* single W adatom on Ru(0001) with 0.25 ML Sb substituted into the top layer: DFT (PBEsol) (remark: the adatom is metastable, as it's lower once it enters or rearranges the surface; the added element's arrangement is assumed) energy change for site exchange with a surface atom -3.147 eV
* a single Sn adatom on Pd(100): DFT (PBEsol) energy change for site exchange with a surface atom 0.130 eV